Calculations on rock salt Al0.75Sc0.25N with P on 2.08% of the anion sites (fully relaxed, single Al36Sc12PN47 SQS) with HSE06 on r2SCAN+rVV10 geometries (remark: the same calculation in r2SCAN+rVV10 missed its lab check) yield an energy relative to the wurtzite phase of 214.5 meV per formula unit.
Calculations on vacancy-compensated Zr-doped zinc-blende Zn0.67Mg0.33O (Zr on 4.17% and vacancies on 4.17% of cation sites) (fully relaxed, single Zn28Mg16Zr2O48 SQS) with PBEsol (remark: not checked against measurements) yield an energy relative to the wurtzite phase of 33.5 meV per formula unit.
Calculations on zb-Al0.75Sc0.25N:Mg,Si with Mg on 8.33% and Si on 8.33% of cation sites (fully relaxed, single Al28Sc12Si4Mg4N48 SQS) with r2SCAN (remark: not checked against measurements) yield an energy relative to the wurtzite phase of 111.6 meV per formula unit.
With r2SCAN+rVV10, we obtain for Be/Ge co-doped rocksalt AlN with 25% Be and 25% Ge on the cation sites (fully relaxed, single Al24Be12Ge12N48 SQS) (remark: this method missed its lab check) an energy relative to the wurtzite phase of 593.2 meV per formula unit.